compound	symmetry	system	functional	remark	result
rhombohedral Nb₂W₅	R3̄m, no. 166	-	PET-MAD-S 1.6 (machine-learned potential)	-	arithmetic mean of the Voigt and Reuss shear moduli 97.45 GPa; aggregate Young's modulus Y (VRH) 251.0 GPa; elastic constant C11 329.0 GPa; elastic constant C12 132.7 GPa; elastic constant C13 132.7 GPa; elastic constant C33 322.6 GPa
orthorhombic CsHO	Cmc2₁, no. 36	(001) in-plane biaxial strain of +3%, no out-of-plane cell relaxation	DFT (PBEsol)	-	calculated min. direct gap 3.637 eV
monoclinic TiGeP₂O	Cc, no. 9	-	DFT (PBEsol)	doubtful: the gap is so narrow that the bands may be inverted	electron band mass 0.49 m₀
tetragonal InGa₅As₆	P4̄m2, no. 115	-	DFT-LDA	doubtful: it includes the strain energy of another functional's geometry	formation energy -0.28 eV per atom
monoclinic Pb₅ZnSe₆	C2/m, no. 12	-	PET-MAD-S 1.6 (machine-learned potential)	without LO-TO splitting	highest phonon wavenumber at q = 0 (without LO–TO splitting) 155 cm-1
K2BeGeTe4	I-4	-	DD-r2SCANH	-	calculated VBM–CBM gap 1.87 eV
trigonal Hf₂ZrS₃Se₃	P3m1, no. 156	under an applied pressure of 1 GPa	DFT-LDA	-	calculated VBM–CBM gap 0.00 eV
trigonal Au₂CrO₂	P3̄m1, no. 164	biaxially strained by -1% in the (0001) plane	AM05	doubtful: the k-mesh, or the interpolation on it, may be too coarse	net spin moment 0.54 μB/atom
chalcopyrite magnesium germanium phosphide	-	biaxially strained by -2% in the (100) plane	HISS+SOC	-	V/N 21.3 Å3/atom
SrMg2Bi2	I4/mmm	+1% biaxial strain in the (001) plane	GW (G0W0 from r2SCAN)	-	calculated min. direct gap 0.632 eV
monoclinic CsRbPbZn₂S₄	Cm, no. 8	-	PET-OMAD-S (machine-learned potential)	-	V/N 26.2 Å3/atom
trigonal CaNi₂As₂	P3̄m1, no. 164	-	HSE06 hybrid DFT	-	formation energy -0.61 eV per atom